First-principles data

## amorphous InGaZnO4 of low density (5.24 g/cm³), In atom (bonded to 5 O; 3.88 Å from the defect) at an O vacancy holding one H (charge +1; as H on metal; the missing O was bonded to 1 In, 1 Ga and 1 Zn; nearest metals Zn at 1.9 Å, In at 2.2 Å, Zn at 2.7 Å, Ga at 2.9 Å and In at 3.2 Å)
r²SCAN results
remark: such values missed their lab check, which had only other elements; a learned potential made the glass
¹¹⁵In quadrupole coupling C_Q (eQV_zz/h): 353 MHz
η_Q: 0.48